First-principles data

With r2SCAN+rVV10 on rescaled r2SCAN geometries, we obtain for C migration by the interstitial mechanism in Cu [Fm-3m] (remark: the same calculation in r2SCAN missed its lab check on diffusivities) a migration barrier for diffusion in three dimensions (without zero-point energy) of 1.19 eV and a migration barrier for diffusion in three dimensions (with zero-point energy from r2SCAN) of 1.16 eV.